{"formula": "KAs3O6", "sg": "P21", "xc": "HSEsol", "theoretical Eg^dir [eV]": 5.02, "theoretical E_gap with SO coupling [eV]": 4.76, "calculated density [g/cm³]": 3.14, "E_hull (compound itself excluded from the hull) [meV per atom]": 27}
{"formula": "18H-silicon carbide", "measured": "SiC (4H, P63mc): band gap 3.2 eV (298 K)", "xc": "HSE06+D3", "theoretical VBM–CBM gap [eV]": 3.1}
{"formula": "RbC8Te", "sg": "C2/m", "xc": "r2SCAN+rVV10", "magnetization M [μB per atom]": 0.0}
{"formula": "RuMg2Cl6", "sg": "C2/m", "xc": "r²SCAN", "incompressibility [GPa]": 17}
{"formula": "Pt2SbTe3", "sg": "R-3", "xc": "r²SCAN", "theoretical VBM–CBM gap [eV]": 0.0}
{"formula": "ThTeS", "sg": "Pnma", "xc": "r²SCAN", "magnetization M [μB per atom]": 0.0}
{"formula": "BeSi3As2", "sg": "I-4m2", "case": "interstitial hydrogen (H_{i})", "xc": "r2SCAN, against HSE06's band edges", "donor depth below Ec [eV]": 0.37, "acceptor CTL w.r.t. VBM [eV]": 0.74, "depth of the defect's deepest level from the nearer band edge [eV]": 0.37, "H⁺ interstitial formation energy at the valence band edge [eV]": 1.23}
{"formula": "Al2PdBa2Si3S12", "sg": "I4/mcm", "xc": "HSE06", "theoretical Eg^dir [eV]": 3.07}